First-principles data

| Formula | Space group | System | Theory | Remark | Substitutional energy [eV] |
|---|---|---|---|---|---|
| tetragonal Ga2 Mg6 Sr1 | P4/mmm, No. 123 | Al_Mg center (site 1 of 3), sublattice concentration 1/24 | DFT (PBEsol) | - | 0.06 |
| Ge2N2O | Cm | Ti substituting for Ge, 1 in 12 | BLYP | doubtful: it includes the strain energy of another functional's geometry | -4.36 |